compound	symmetry	case	method	computed VBM–CBM gap [eV]	measured
Ag2IrBr6	No. 225	keeping the K2IrBr6 lattice	r2SCAN	0.00	-
PtMoO4	No. 18	-	PBEsol+DMFT	0.00	-
Sr3LaRuZnO8	No. 38	biaxially strained by +1.6% in the (100) plane	r2SCAN	1.23	-
NbVRu3Si2	No. 160	biaxially strained by +2% in the (0001) plane	AM05	0.00	-
In3Ga2BAs6	No. 156	-	HSE06	0.00	-
HfSn4Se10	No. 164	-	rev-vdW-DF2	0.35	-
Ir2NiCu2Al5	No. 8	biaxially strained by -3% in the (010) plane	HSE06	0.00	-
ordered PtGe1.5Si0.5	No. 39	-	MS-B86bl	0.00	-
2H-CuAlO2	No. 194	biaxially strained by +1% in the (10-10) plane	AM05	1.81	-
C16H10O4S10	P-1	at 2 GPa	HSE06+D3(BJ)	1.27	-
NiSi	No. 59	[010]–[100] shear strain: +1.8%	HSE06	0.00	unstrained NiSi (Pnma): band gap 0 eV (metallic, no gap)
Ca2ScAgS4	No. 10	-1.2% uniaxial strain parallel to [100]	HSE06	1.67	-